DFT results

r2SCAN gives triclinic HfNb2O5 (space group P-1) a formation energy of -3.00 eV/atom.
r2SCAN gives orthorhombic Gd3Ni2Pb (space group Pnma) a formation energy of -0.45 eV/atom.
r2SCAN predicts that monoclinic PtAu2MoO6 (space group C2) has a formation energy of -0.99 eV/atom.
r2SCAN predicts that orthorhombic Mn4Pt2Si (space group Pmmm) has a formation energy of -0.46 eV/atom.
r2SCAN predicts that trigonal CuInO (space group P3) has a formation energy of -0.98 eV/atom.
r2SCAN predicts that Tm3Y13O24 (space group P1) has a formation energy of -3.90 eV/atom.
r²SCAN+rVV10 gives trigonal B3Se (space group P-3m1) a formation energy of -0.01 eV/atom.
r²SCAN+U predicts that monoclinic ZrTiVO6 (space group P2/c) has a formation energy of -3.20 eV/atom.
r2SCAN predicts that trigonal Li3Te2 (space group P-3m1) has a formation energy of -1.05 eV/atom.
In experiments on PI3 (P63), the formation enthalpy is -10.9 kcal/mol (298 K, relative to white phosphorus). r²SCAN+rVV10 predicts that PI3 (space group P63) has a formation energy of -0.05 eV/atom.
HSE06+D3 predicts that triclinic ScHf(CN2)2N (space group P-1) has a formation energy of -0.96 eV/atom.
As measured, Y5Pb3 (P63/mcm) has a formation enthalpy of -535.2 kJ/mol (direct isoperibol calorimetry). r²SCAN+rVV10 predicts that hexagonal Y5Pb3 (space group P6_3/mcm) has a formation energy of -0.76 eV/atom.
r2SCAN predicts that cubic Mo3Cr (space group Pm-3n) has a formation energy of 0.17 eV/atom.
r2SCAN gives BaHfAg4 (space group Cmmm) a formation energy of -0.09 eV/atom.
r²SCAN+rVV10 predicts that monoclinic CrBi3As (space group P2_1) has a formation energy of -0.08 eV/atom.
r²SCAN+rVV10 predicts that tetragonal LaAuS (space group P4/nmm) has a formation energy of -1.69 eV/atom.
r2SCAN predicts that orthorhombic Y2In3N5 (space group Cmc2_1) has a formation energy of -0.74 eV/atom.
r²SCAN+rVV10 predicts that rhombohedral Sr2RuIO6 (space group R-3) has a formation energy of -1.89 eV/atom.
r2SCAN predicts that In2AlN2 (space group P21) (no spin) has a formation energy of -0.64 eV/atom.
r²SCAN+rVV10 predicts that monoclinic Y2FeS5 (space group P2_1) has a formation energy of -1.68 eV/atom.
HSEsol predicts that Rb2ZnSb2Te5 (space group Pnma) has a formation energy of -0.58 eV/atom.
r2SCAN predicts that orthorhombic YAg2ScO4 (space group Pbcm) has a formation energy of -2.48 eV/atom.
r2SCAN gives orthorhombic CaGeO4 (space group P2_12_12_1) a formation energy of -2.03 eV/atom.
r²SCAN+rVV10 predicts that InReS3 (space group R3) has a formation energy of -0.53 eV/atom.